DFT results

[HSE06 on r2SCAN geometries] a-InGaZnO4 at a low density of 5.53 g/cm³, O atom (bonded to 2 In and 2 Ga at 1.83 to 2.46 Å), melt-quench model no. 2, without defects (remark: such values missed their lab check; a learned potential made the glass): C_Q(¹⁷O) = 3.68 MHz